| crystal | space group | system | theory | result | expt. |
|---|---|---|---|---|---|
| Ni3Bi2S2 | R-3m | - | r²SCAN+rVV10 | crystallographic density Dx 8.84 g/cc; signed distance to the hull of all other phases (positive above) 56 meV/atom; crystal binding energy relative to isolated atoms 3.99 eV per atom; electronic DOS g(EF) 0.41 per eV per atom | Ni3Bi2S2 (parkerite, Pmc21): density = 8.4 g/cm³ |
| Na3AlP2 | Ibam | - | r²SCAN+rVV10 | crystallographic density Dx 1.99 g/cc; signed distance to the hull of all other phases (positive above) -62 meV/atom; crystal binding energy relative to isolated atoms 3.01 eV per atom | density = 1.94 g/cm³ (orthorhombic, X-ray density) |
| CoAsO4 | P21/c | no spin | r²SCAN+U | crystallographic density Dx 6.12 g/cc | - |
| A-site-ordered perovskite NaCu3Ru4O12 | - | - | r²SCAN | crystallographic density Dx 6.69 g/cc; signed distance to the hull of all other phases (positive above) -6 meV/atom; crystal binding energy relative to isolated atoms 4.73 eV per atom; electronic DOS g(EF) 0.25 per eV per atom | - |